Simulation summary

With PBE, we obtain for the (110) face of TaTiAl8 (space group P2/m) (film thickness 7.6 Å) an average nearest-neighbor distance of 2.688 angstrom, a separation of the film's two opposite outermost atomic planes of 6.459 angstrom and a smallest interatomic separation of 2.635 angstrom.

Calculations on a sheet of ZrTe2 (space group P-3m1) (1 layer) with PBE+D3(BJ) yield an average nearest-neighbor distance of 2.898 angstrom, a thickness t measured between outermost atomic centres of 3.671 angstrom and a unit-cell edge length a of 3.884 angstrom.

Calculations on the (010) face of HfTiSi2 (space group Pmc21) (film thickness 10.3 Å) with PBE yield an average nearest-neighbor distance of 2.517 angstrom, a separation of the film's two opposite outermost atomic planes of 9.336 angstrom and a smallest interatomic separation of 2.388 angstrom.

With PBEsol, we obtain for the (100) face of V2Al5 (space group P4/mbm) (film thickness 9.0 Å) an average nearest-neighbor distance of 2.616 angstrom, a separation of the film's two opposite outermost atomic planes of 8.208 angstrom and a smallest interatomic separation of 2.579 angstrom.

Calculations on the (100) face of GaScO3 (space group C2/m) (film thickness 12.7 Å) with PBE yield an average nearest-neighbor distance of 1.904 angstrom, a separation of the film's two opposite outermost atomic planes of 10.51 angstrom and a smallest interatomic separation of 1.843 angstrom.

Calculations on the (001) face of θ-Al2O3 (film thickness 16.3 Å) with LDA yield an average nearest-neighbor distance of 1.761 angstrom, a separation of the film's two opposite outermost atomic planes of 15.25 angstrom and a smallest interatomic separation of 1.696 angstrom.

With PBEsol, we obtain for the (100) face of RuPb2 (space group P42/mnm) (film thickness 16.8 Å) an average nearest-neighbor distance of 2.660 angstrom, a separation of the film's two opposite outermost atomic planes of 15.00 angstrom and a smallest interatomic separation of 2.586 angstrom.

With PBEsol, we obtain for the (010) face of Fe3Ni (space group Cmmm) (film thickness 5.8 Å) an average nearest-neighbor distance of 2.413 angstrom, a separation of the film's two opposite outermost atomic planes of 3.957 angstrom and a smallest interatomic separation of 2.364 angstrom.

With PBEsol, we obtain for the (100) face of CoAgIr (space group Imm2) (film thickness 5.4 Å) an average nearest-neighbor distance of 2.463 angstrom, a separation of the film's two opposite outermost atomic planes of 4.293 angstrom and a smallest interatomic separation of 2.358 angstrom.

Calculations on a 2D slab of SnPtSe4 (space group C2/m) (number of layers: 1) with PBE+D3(BJ) yield an average nearest-neighbor distance of 2.559 angstrom, a thickness t measured between outermost atomic centres of 3.040 angstrom, a unit-cell edge length a of 3.770 angstrom and a lattice parameter b of 6.514 angstrom.

Calculations on the (100) face of La4BiSb (space group I4mm) (film thickness 4.7 Å) with PBE yield an average nearest-neighbor distance of 3.247 angstrom, a separation of the film's two opposite outermost atomic planes of 3.100 angstrom and a smallest interatomic separation of 3.199 angstrom.

With PBE, we obtain for the (010) face of PdTeSe (space group P21/c) (film thickness 6.4 Å) an average nearest-neighbor distance of 2.603 angstrom, a separation of the film's two opposite outermost atomic planes of 5.059 angstrom and a smallest interatomic separation of 2.471 angstrom.